Simulation summary

reaction MoO2Cl2(g) + 3/2 Si2H6(g) → Mo(s) + SiCl2(g) + 2 SiO(g) + 9/2 H2(g) by ωB97M(2) with measured sublimation enthalpies (remark: the same calculation in ωB97M-V missed its lab check) -> ΔH$_{rxn}$(298 K) 1.92 eV
reaction Ru(CH2CHCHCH2)(PhEt)(g) + 11/2 O2(g) → Ru(s) + PhEt(g) + 4 CO2(g) + 3 H2O(g), PhEt: ethylbenzene by CCSD(T) with measured sublimation enthalpies -> ΔH$_{rxn}$(298 K) -25.73 eV